{"formula": "(010) monoclinic ordered Rb0.2Na0.8I surface", "sg": "C2/m", "case": "film 6.9 angstroms in thickness", "xc": "PBEsol", "ionization energy [eV]": 5.29}
{"formula": "monoclinic HfO2", "sg": "P21/c", "case": "(110) surface, 7.2 Å film", "xc": "TM", "ionization energy [eV]": 6.07}
{"formula": "(001) orthorhombic CrThS3 surface", "sg": "Pnma", "case": "film 5.8 angstroms in thickness", "xc": "HISS", "remark": "not the ground state", "ionization energy [eV]": 5.91}
{"formula": "(010) monoclinic Ba2SiO4 surface", "sg": "P2_1/m", "case": "film 14.2 angstroms in thickness", "xc": "HSE12s", "ionization energy [eV]": 6.50}
{"formula": "(11-20) rhombohedral Al2Ga3P2Sb3 surface", "sg": "R3m", "case": "film 8.3 angstroms in thickness", "xc": "LDA", "ionization energy [eV]": 5.06}
{"formula": "monoclinic CuB2C8N8", "sg": "C2/m", "case": "2D sheet, 2-layer", "xc": "SOGGA", "ionization energy [eV]": 8.84}
{"formula": "monoclinic ordered W0.5Mo0.5O3", "sg": "Pm", "case": "2D sheet, 1-layer", "xc": "r2SCAN+rVV10", "remark": "doubtful", "ionization energy [eV]": 8.54}
{"formula": "(11-20) rhombohedral Zn4HgSe2Te3 surface", "sg": "R3m", "case": "film 4.2 angstroms in thickness", "xc": "r²SCAN", "ionization energy [eV]": 5.70}
{"formula": "(010) orthorhombic TlLi2Cl3 surface", "sg": "Immm", "case": "film 12.8 angstroms in thickness", "xc": "PBEsol", "ionization energy [eV]": 6.26}
{"formula": "(10-10) rhombohedral BiInCs2I6 surface", "sg": "R-3", "case": "film 10.2 angstroms in thickness", "xc": "r²SCAN", "ionization energy [eV]": 5.24}
{"formula": "(010) orthorhombic P4N6O surface", "sg": "Pnnm", "case": "film 6.9 angstroms in thickness", "xc": "TASK", "ionization energy [eV]": 6.83}
{"formula": "(110) orthorhombic SnAg2Te3 surface", "sg": "Cmc2_1", "case": "film 6.7 angstroms in thickness", "xc": "LDA", "ionization energy [eV]": 5.23}
{"formula": "(100) tetragonal CaRbCl3 surface", "sg": "P4/mbm", "case": "film 11.0 angstroms in thickness", "xc": "HSE06", "ionization energy [eV]": 7.99}
{"formula": "Nb3ReSe8", "sg": "Cm", "case": "sheet, 1 layer", "xc": "HSE06+D3(BJ)", "ionization energy [eV]": 5.73}
{"formula": "(001) NaCl-type SrS surface", "case": "film 17.9 angstroms in thickness", "xc": "revTPSS", "ionization energy [eV]": 4.55}
{"formula": "(010) monoclinic Hg3S2Se surface", "sg": "Cc", "case": "film 19.0 angstroms in thickness", "xc": "r2SCAN+D3(BJ)-ATM", "ionization energy [eV]": 5.61}